DFT results

Crystal  Functional  Unit-cell parameter a [Å]  Cell length c [Å]  Mass per unit volume [g/cm³]  avg. NN distance rNN [Å]  expt.
tetragonal MoSrO₄  DFT (r2SCAN)  5.420  11.98  4.671  1.912  a = 5.36, c = 11.94 Å (scheelite), density 4.662 g/cm³ (298 K)